r2SCAN+U+rVV10 predicts that Fr2KMoCl6 (Fm-3m) has a sizes of spin moments (with spin-orbit coupling, Mo) of 2.14 μB.
HSE06 gives C22H12Cl2N2O (P-1) a theoretical band gap of 2.8 eV.